Calculated properties

According to DFT (r2SCAN), SnIn<sub>2</sub>SrO<sub>6</sub> (R-3) (at 300 K) has a frequency below which heat is carried in 100 nm grains (50%) of 80 cm-1 and a frequency below which heat is carried in 100 nm grains (90%) of 181 cm-1. At the DFT (r2SCAN) level, CuLuO<sub>3</sub> (Pnma) (at 600 K) shows a frequency below which heat is carried in 100 nm grains (50%) of 79 cm-1 and a frequency below which heat is carried in 100 nm grains (90%) of 395 cm-1.